Simulation summary

- NbWSTe₃ (space group P3m1): rev-vdW-DF2 formation energy -0.39 eV per atom